{"compound": "trigonal PbB2O3F2", "space_group": "No. 157", "method": "HSE06", "theoretical direct gap E_g,dir [eV]": 7.069}
{"compound": "orthorhombic Hf5Co2Sb", "space_group": "No. 69", "system": "Sc_Hf center (3-fold site), on 1 of 20 sublattice sites", "method": "PET-OMAD-S (machine-learned potential)", "substitution energy [eV]": -0.08}